Calculated properties

We ran ωB97M-V//ωB97X-D3(BJ) on gaseous MnCp(CO)(PH3) (name: carbonyl(cyclopentadienyl)(phosphine)manganese) and found that its Mn 3d share of the extra electron's orbital in the relaxed anion is 65 %, its C 2p share of the extra electron's orbital in the relaxed anion is 12 %, its H 1s share of the extra electron's orbital in the relaxed anion is 10 %, its P 3p share of the extra electron's orbital in the relaxed anion is 6 %, its share of the extra electron's orbital in the relaxed anion that lies outside the free atoms' occupied shells is 5 % and its root-mean-square radius of the extra electron's orbital in the relaxed anion is 1.6 Å.